Calculated properties

GaAl5As6 (space group P-4m2, tetragonal), Ga_Al^0 center (site 2 of 3), cell size N_atoms = 48
functional: PBEsol
calculated widest gap near the Fermi level: 1.333 eV
calculated gap between filled and empty levels: 1.333 eV

(110) Hf5Mn4Ru surface (space group P4/mmm, tetragonal), film thickness 4.4 Å
functional: r2SCAN
mean distance to the nearest neighbour: 2.632 Å
distance between the film's outermost nuclei: 2.643 Å
shortest distance between two atoms: 2.608 Å

Ca8Sb5Te (space group I-4, tetragonal), V_Sb^0 center (site 2 of 2), 28-atom supercell, elemental reference states
functional: HSE06
remark: doubtful: it includes the strain energy of another functional's geometry
formation energy: 1.4 eV

Mn3Rh2Se8 (space group C2/m, monoclinic)
functional: HISS
remark: not the ground state
density of states within about 0.4 eV of the Fermi level: 0.128 states/eV per atom
spin polarisation near the Fermi level: 97.94 %
largest spin moment on one atom: 4.673 μB

MgZnSiO4 (space group C2/m, monoclinic), V_Mg^0 center (site 1 of 2), cell size N_atoms = 28
functional: LDA
remark: doubtful: the moment doesn't fit the electron count, so bands are partly filled on this k-mesh
net spin moment of the cell: 1.896 μB
largest spin moment on one atom: 0.234 μB

Al2Si2P3Br3 (space group P31m, trigonal)
functional: GW (G0W0 from r2SCAN)
calculated smallest direct gap: 3.510 eV

scheelite-type calcium molybdate (space group I4_1/a, tetragonal), Te_Ca center, 1 of 8 replaced
functional: r2SCAN
substitution energy: 9.4 eV

Hf3SnO8 (space group P2)
functional: DD-RSH-CAM
calculated widest gap near the Fermi level: 6.942 eV
calculated gap between filled and empty levels: 6.942 eV

ordered Ni2Ge0.75Si0.25 (space group Imm2, orthorhombic), V_Ni^0 center (site 1 of 5), cell size N_atoms = 36
functional: r2SCAN
density of states within about 0.4 eV of the Fermi level: 0.536 states/eV per atom

Zn2PBr (space group I-42d, tetragonal), V_Zn^0 center, cell size N_atoms = 32
functional: HISS
calculated widest gap near the Fermi level: 3.038 eV
calculated gap between filled and empty levels: 3.038 eV

Ta3Sn (space group Pm-3n), Ru substituting for Sn, 1 in 8
functional: PET-OMat-S (machine-learned potential)
substitution energy: -0.6 eV

Ba5SnGe2 (space group Fmmm), Ca substituting for Ba (14-fold site), 1 in 20
functional: BEEF-vdW
remark: doubtful: it includes the strain energy of another functional's geometry
substitution energy: 0.0 eV

(10-10) Ni7Cu2 surface (space group P-62m, hexagonal), film thickness 5.9 Å
functional: BEEF-vdW
work function: 5.2 eV

(11-20) MgLaSc2Pd4 surface (space group R-3m, rhombohedral), film thickness 4.6 Å
functional: HSE06
density of states within about 0.2 eV of the Fermi level: 0.587 states/eV per atom

(100) CuClI surface (space group P-1, triclinic), film thickness 16.2 Å
functional: r2SCAN
work function: 6.2 eV

(100) MgGaAs surface (space group C2, monoclinic), film thickness 7.4 Å
functional: HSE06
calculated smallest direct gap: 0.638 eV

LaSmRh4Si4 (space group Cmmm, orthorhombic)
functional: LDA (VWN)
calculated band gap: 0.0 eV

Ti2MoGa2 (space group P4/mbm), Ge substituting for Ga, 1 in 12
functional: HSE06
density of states within about 0.4 eV of the Fermi level: 0.443 states/eV per atom

(10-10) Mg3Y3PdCu2 surface (space group P-62m, hexagonal), film thickness 12.8 Å
functional: PBEsol
work function: 3.2 eV

(100) YBiSe surface (space group P4/nmm, tetragonal), film thickness 10.6 Å
functional: AM05
remark: doubtful
density of states within about 0.2 eV of the Fermi level: 0.391 states/eV per atom

SrNiSn2Ge (space group I4mm), neutral Ni-on-Ge antisite, 25-atom cell
functional: AM05
density of states within about 0.4 eV of the Fermi level: 0.436 states/eV per atom

MnFeIrAl (space group R3m, rhombohedral), Pt_Fe center, 1 of 8 replaced
functional: r2SCAN
remark: doubtful: it includes the strain energy of another functional's geometry
substitution energy: -1.8 eV

CuInTe2 (copper indium telluride) (space group R3m, rhombohedral), Cu_In^0 center, 28-atom supercell, elemental reference states
functional: SevenNet-l3i5 (machine-learned potential)
formation energy: 0.7 eV

Mo3As (space group Pm-3n, cubic)
functional: HSE12s
calculated band gap: 0.0 eV

ordered Mg0.75Zn0.25O (space group Cm, monoclinic)
functional: r2SCAN+D3(BJ)
calculated smallest direct gap: 3.247 eV

(101) Ti3FeIr2 surface (space group P4/mmm, tetragonal), film thickness 14.0 Å
functional: LDA
work function: 4.1 eV

Rb2Ag2HfTe4 (space group C222, orthorhombic)
functional: PBEsol
transverse speed of sound in a polycrystal: 1.366 km/s
elastic Debye temperature: 140.7 K

PtCoO2 (space group R-3m), Mo substituting for Co, 1 in 7
functional: r2SCAN
density of states within about 0.4 eV of the Fermi level: 0.243 states/eV per atom
spin polarisation near the Fermi level: 34.01 %
net spin moment of the cell: 2.951 μB

CsCl-type ruthenium aluminide
functional: TM
density of states within about 0.4 eV of the Fermi level: 0.768 states/eV per atom

A15 Ti3Pt, In_Ti center, 1 of 24 replaced
functional: HSE06
substitution energy: 0.4 eV

(11-20) NaAg2TlSe2 surface (space group P-3m1, trigonal), film thickness 6.7 Å
functional: PBEsol
electron affinity: 4.1 eV

MgPbSnSe3 (space group P3m1), Ga substituting for Sn, 1 in 4
functional: mBJ
remark: doubtful: the moment doesn't fit the electron count, so bands are partly filled on this k-mesh
calculated widest gap near the Fermi level: 0.316 eV
calculated gap between filled and empty levels: 0.000 eV